compound  space group  system  method  work function Φ [eV]
orthorhombic ZrTi3C4  Cmmm  (201)-oriented surface  r2SCAN  4.36
hexagonal V4SiN3  P63/mmc  (10-12)-oriented surface  PBEsol  3.88